Computed values

DFT-r2SCAN predicts that H at the Σ = 5 (310)[001] symmetric tilt grain boundary in bcc W (interstitial segregant, 6.3 atoms/nm² of boundary) has a min. H-W interatomic distance, d_min of 1.95 angstrom, a q_Bader(H solute) of -0.45 e and a Δδn (normal expansion, relative to clean GB) of 0.05 angstrom.